Simulation summary

formula, space group, functional, result
Sc on Si(001), -, DFT-r2SCAN, interfacial energy γ -2.00 J/m²
V8Nb3TiB8C4, Cmmm, DFT-r2SCAN, energy relative to competing phases 43 meV atom⁻¹; Fermi-level density of states 0.50 per eV per atom